Calculated properties

PBE0-D3(BJ)//ωB97X-D3(BJ) gives gaseous GeCl3(hfac) (name: trichloro(hexafluoroacetylacetonato)germane) (remark: not checked against measurements) an ionisation energy (vertical) of 10.44 eV, an adiabatic ionization energy of 9.74 eV, a vertical first electron affinity of 1.71 eV, an adiabatic electron affinity (AEA) of 2.93 eV and a vertical detachment energy of the anion of 3.60 eV. CCSD(T)//ωB97X-D3(BJ) gives gaseous Ru(allyl)I(CO) (name: (allyl)(carbonyl)iodoruthenium) (remark: not checked against measurements) an ionisation energy (vertical) of 8.42 eV, an adiabatic ionization energy of 8.09 eV and an adiabatic electron affinity (AEA) of 1.84 eV. r2SCAN-D4//ωB97X-D3(BJ) gives gaseous Ru(PF3)5 (name: pentakis(trifluorophosphine)ruthenium) (remark: not checked against measurements) an ionisation energy (vertical) of 8.86 eV, an adiabatic ionization energy of 7.65 eV, an adiabatic electron affinity (AEA) of 1.46 eV and a vertical detachment energy of the anion of 3.02 eV. r2SCAN-D4//ωB97X-D3(BJ) predicts that gaseous SbCl2(OiPr) (name: dichloro(isopropoxo)antimony) (remark: not checked against measurements) has an ionisation energy (vertical) of 9.81 eV, an adiabatic electron affinity (AEA) of 1.54 eV and a vertical detachment energy of the anion of 3.18 eV. B2GP-PLYP-D3(BJ)//ωB97X-D3(BJ) predicts that gaseous Sc(allyl)3 (name: tris(allyl)scandium) (remark: not checked against measurements) has an ionisation energy (vertical) of 7.52 eV, an adiabatic ionization energy of 7.16 eV, an adiabatic electron affinity (AEA) of 0.39 eV and a vertical detachment energy of the anion of 0.54 eV. r2SCAN-D4//ωB97X-D3(BJ) predicts that gaseous Sc(OH)(OiPr)2 (name: hydroxodiisopropoxoscandium) (remark: not checked against measurements) has an ionisation energy (vertical) of 8.50 eV, an adiabatic ionization energy of 8.39 eV, an adiabatic electron affinity (AEA) of 0.42 eV and a vertical detachment energy of the anion of 0.64 eV. CCSD(T)//ωB97X-D3(BJ) predicts that gaseous MoMeCl5 (name: pentachloro(methyl)molybdenum) (remark: not checked against measurements) has an ionisation energy (vertical) of 9.91 eV, an IP_ad (cation rearranges during geometry optimization) of 6.98 eV, a vertical first electron affinity of 3.93 eV, an adiabatic electron affinity (AEA) of 4.23 eV and a vertical detachment energy of the anion of 4.31 eV. ωB97M-V//ωB97X-D3(BJ) predicts that gaseous MoF5(NiPr2) (name: (diisopropylamido)pentafluoromolybdenum) (remark: not checked against measurements) has an ionisation energy (vertical) of 9.94 eV, a vertical first electron affinity of 3.12 eV, an adiabatic electron affinity (AEA) of 3.57 eV and a vertical detachment energy of the anion of 3.90 eV. CCSD(T)//ωB97X-D3(BJ) gives gaseous AlMe2(OSiMe3) (name: dimethyl(trimethylsiloxo)aluminium) (remark: not checked against measurements) an ionisation energy (vertical) of 9.77 eV and an adiabatic ionization energy of 9.02 eV. r2SCAN-D4//ωB97X-D3(BJ) gives gaseous WCl5(OtBu) (name: (tert-butoxo)pentachlorotungsten) (remark: not checked against measurements) an ionisation energy (vertical) of 9.73 eV, a vertical first electron affinity of 3.05 eV, an adiabatic electron affinity (AEA) of 3.32 eV and a vertical detachment energy of the anion of 3.42 eV. CCSD(T)//ωB97X-D3(BJ) predicts that gaseous Sn(vinyl)3 (name: trivinyltin) (remark: not checked against measurements) has an ionisation energy (vertical) of 7.18 eV, an adiabatic ionization energy of 6.24 eV, a vertical first electron affinity of 1.33 eV, an adiabatic electron affinity (AEA) of 2.02 eV and a vertical detachment energy of the anion of 2.57 eV. ωB97M-V//ωB97X-D3(BJ) predicts that gaseous MoCl5(py) (name: pentachloro(pyridine)molybdenum) (remark: not checked against measurements; far from the other functionals) has an ionisation energy (vertical) of 8.88 eV, an adiabatic ionization energy of 8.72 eV, an adiabatic electron affinity (AEA) of 4.05 eV and a vertical detachment energy of the anion of 4.20 eV. PBE0-D3(BJ)//ωB97X-D3(BJ) predicts that gaseous BBr3(NHMe2) (name: tribromo(dimethylamine)boron) (remark: not checked against measurements) has an ionisation energy (vertical) of 9.04 eV, an adiabatic ionization energy of 8.77 eV, an adiabatic electron affinity (anion is a weakly bound complex of fragments) of 0.54 eV and a vertical photodetachment energy of the anion (loosely associated fragments) of 3.13 eV. CCSD(T)//ωB97X-D3(BJ) predicts that gaseous GeCl2(NMe3) (name: dichloro(trimethylamine)germanium) (remark: not checked against measurements) has an ionisation energy (vertical) of 8.89 eV, an adiabatic ionization energy of 8.20 eV, an adiabatic electron affinity (anion is a weakly bound complex of fragments) of 0.44 eV and a vertical photodetachment energy of the anion (loosely associated fragments) of 1.83 eV. B2GP-PLYP-D3(BJ)//ωB97X-D3(BJ) predicts that gaseous PH2(NiPr2) (name: (diisopropylamino)phosphine) (remark: not checked against measurements) has an ionisation energy (vertical) of 8.10 eV. ωB97M-V//ωB97X-D3(BJ) gives gaseous MnEt(CO)5 (name: pentacarbonyl(ethyl)manganese) (remark: not checked against measurements; the double hybrid and the other functionals disagree) an ionisation energy (vertical) of 8.39 eV and an adiabatic ionization energy of 7.82 eV. B2GP-PLYP-D3(BJ)//ωB97X-D3(BJ) gives gaseous La(vinyl)3 (name: trivinyllanthanum) (remark: not checked against measurements) an ionisation energy (vertical) of 8.36 eV, an IP_ad (cation rearranges during geometry optimization) of 4.61 eV, a vertical first electron affinity of 0.28 eV, an adiabatic electron affinity (AEA) of 0.43 eV and a vertical detachment energy of the anion of 0.55 eV. PBE0-D3(BJ)//ωB97X-D3(BJ) gives gaseous Hf(allyl)(NMe2)3 (name: (allyl)tris(dimethylamido)hafnium) (remark: not checked against measurements) an ionisation energy (vertical) of 6.87 eV, an adiabatic ionization energy of 6.44 eV, an adiabatic electron affinity (AEA) of 0.13 eV and a vertical detachment energy of the anion of 0.90 eV. CCSD(T)//ωB97X-D3(BJ) predicts that gaseous WCl4(NH2) (name: amidotetrachlorotungsten) (remark: not checked against measurements) has an ionisation energy (vertical) of 8.47 eV, an adiabatic ionization energy of 8.33 eV, a vertical first electron affinity of 2.74 eV, an adiabatic electron affinity (AEA) of 3.02 eV and a vertical detachment energy of the anion of 3.21 eV. r2SCAN-D4//ωB97X-D3(BJ) gives gaseous YH(NEtMe)2 (name: bis(ethylmethylamido)hydridoyttrium) (remark: not checked against measurements) an ionisation energy (vertical) of 6.99 eV, an IP_ad (cation rearranges during geometry optimization) of 6.71 eV, a vertical first electron affinity of 0.36 eV, an adiabatic electron affinity (AEA) of 0.59 eV and a vertical detachment energy of the anion of 0.78 eV. CCSD(T)//ωB97X-D3(BJ) gives gaseous InMe(OtBu) (name: (tert-butoxo)(methyl)indium) (remark: not checked against measurements) an ionisation energy (vertical) of 7.21 eV, an adiabatic ionization energy of 6.33 eV, a vertical first electron affinity of 1.41 eV, an adiabatic electron affinity (AEA) of 1.82 eV and a vertical detachment energy of the anion of 2.02 eV. r2SCAN-D4//ωB97X-D3(BJ) gives gaseous Fe(CO)3(thf) (name: tricarbonyl(tetrahydrofuran)iron) (remark: not checked against measurements) an ionisation energy (vertical) of 7.34 eV, a vertical first electron affinity of 0.47 eV, an adiabatic electron affinity (AEA) of 1.15 eV and a vertical detachment energy of the anion of 1.56 eV. CCSD(T)//ωB97X-D3(BJ) predicts that gaseous CuCl(thf) (name: chloro(tetrahydrofuran)copper) (remark: not checked against measurements; an electronic state is unsure) has an ionisation energy (vertical) of 9.02 eV. PBE0-D3(BJ)//ωB97X-D3(BJ) gives gaseous MgCp(vinyl) (name: (cyclopentadienyl)(vinyl)magnesium) (remark: not checked against measurements) an ionisation energy (vertical) of 8.59 eV and an adiabatic ionization energy of 8.07 eV. PBE0-D3(BJ)//ωB97X-D3(BJ) gives gaseous MnCp(CO)(PF3) (name: carbonyl(cyclopentadienyl)(trifluorophosphine)manganese) (remark: not checked against measurements; a ground state's spin is unsure) an ionisation energy (vertical) of 7.04 eV, an adiabatic ionization energy of 6.67 eV, a vertical first electron affinity of 1.06 eV and an adiabatic electron affinity (AEA) of 1.53 eV. CCSD(T)//ωB97X-D3(BJ) gives gaseous Mo(NMe2)2 (name: bis(dimethylamido)molybdenum) (remark: not checked against measurements; spin-contaminated) an ionisation energy (vertical) of 6.54 eV. PBE0-D3(BJ)//ωB97X-D3(BJ) gives gaseous SbMe2(NEt2) (name: (diethylamido)dimethylantimony) (remark: not checked against measurements) an ionisation energy (vertical) of 7.41 eV and an adiabatic ionization energy of 6.90 eV. PBE0-D3(BJ)//ωB97X-D3(BJ) gives gaseous AsMe2(SiMe3) (name: dimethyl(trimethylsilyl)arsine) (remark: not checked against measurements) an ionisation energy (vertical) of 7.90 eV and an adiabatic ionization energy of 7.20 eV. PBE0-D3(BJ)//ωB97X-D3(BJ) predicts that gaseous Co(EtCp)(OH) (name: (ethylcyclopentadienyl)(hydroxo)cobalt) (remark: not checked against measurements) has an ionisation energy (vertical) of 7.89 eV, a vertical first electron affinity of 0.67 eV, an adiabatic electron affinity (AEA) of 0.89 eV and a vertical detachment energy of the anion of 0.97 eV. B2GP-PLYP-D3(BJ)//ωB97X-D3(BJ) predicts that gaseous Se(OiPr)2 (name: diisopropoxoselenium) (remark: not checked against measurements) has an ionisation energy (vertical) of 8.28 eV, an adiabatic ionization energy of 7.74 eV, an adiabatic electron affinity (AEA) of 0.84 eV and a vertical detachment energy of the anion of 2.85 eV. r2SCAN-D4//ωB97X-D3(BJ) predicts that gaseous LaCp2H (name: bis(cyclopentadienyl)hydridolanthanum) (remark: not checked against measurements) has an ionisation energy (vertical) of 7.44 eV, an IP_ad (cation rearranges during geometry optimization) of 6.34 eV, a vertical first electron affinity of 0.50 eV, an adiabatic electron affinity (AEA) of 0.61 eV and a vertical detachment energy of the anion of 0.59 eV. r2SCAN-D4//ωB97X-D3(BJ) predicts that gaseous Te(NEtMe)2 (name: bis(ethylmethylamido)tellurium) (remark: not checked against measurements) has an ionisation energy (vertical) of 7.35 eV, an adiabatic electron affinity (AEA) of 0.75 eV and a vertical detachment energy of the anion of 1.65 eV.